Calculated properties

TaNb5C3Te6 in Cm, lattice parameters set to TaNb5C3Se6 values
functional: rev-vdW-DF2
density of electronic states g(E) within roughly 0.4 eV on either side of the Fermi level: 0.325 states/eV per atom

Au3Sn in I4/mmm
functional: DFT-r2SCAN
density of electronic states g(E) within roughly 0.2 eV on either side of the Fermi level: 0.261 states/eV per atom
avg. Fermi velocity vF: 9.628 10⁵ m/s

ZrPt6Ag in Cmmm, Cmmm order
functional: DFT-r2SCAN
ΔEf: -0.6 eV per atom

Cr3FeS4 in I-42m
functional: PBEsol+DMFT
largest lasting magnetic moment of any d shell in the paramagnetic regime: 3.491 μB
max. instantaneous d moment: 3.737 μB

Fe6In2SnPb3 in Imm2, at 6 GPa
functional: r2SCAN+rVV10
remark: not the ground state
magnetic moment per atom: 1.1 Bohr magnetons per atom

V5ReFe4 in P4/mmm
functional: DFT-r2SCAN
remark: doubtful
V/N: 13 Å^3/atom

Sr4CaCd in P4/mmm
functional: PET-OMAD-S (machine-learned potential)
bulk modulus B: 16 GPa

4H-Ag in P63/mmc, -3% uniaxial strain along [0001], other dimensions held
functional: SCC-DFTB (tight binding)
density of electronic states g(E) within roughly 0.2 eV on either side of the Fermi level: 0.338 states/eV per atom
avg. Fermi velocity vF: 11.49 10⁵ m/s

Ba2Li6In in P-3m1
functional: DFT-PBEsol
density of electronic states g(E) within roughly 0.2 eV on either side of the Fermi level: 0.568 states/eV per atom
elastic stiffness constant C11: 26.61 GPa
elastic stiffness constant C12: 10.65 GPa
elastic stiffness constant C13: 10.92 GPa
elastic stiffness constant C33: 23.93 GPa
elastic stiffness constant C44: -1.89 GPa

Ti2SiGeO8 in Pmma
functional: DFT-HSE06
ΔEf: -2.7 eV per atom

NbCrMo2C2N2 in P-3m1
functional: MACE-MPA-0 (machine-learned potential)
V/N: 10 Å^3/atom

CsAlSe2 in C2/c, lattice parameters set to CsGaSe2 values
functional: SOGGA
CBM effective mass: 0.26 m0